Calculated properties

| formula | space group | method | magnetization M [μB/atom] |
|---|---|---|---|
| RuCuAl3 | P3m1, trigonal | r2SCAN | 0.00 |
| Bi2Sn2Te3 | R-3m, rhombohedral | rev-vdW-DF2 | 0.00 |